gaseous HfF2(OH)2⁻, doublet, anion of: difluorodihydroxohafnium
functional: ωB97X-D3(BJ)
remark: the ion is at best metastable
ρ_spin per OH ligand (Hirshfeld): 0.02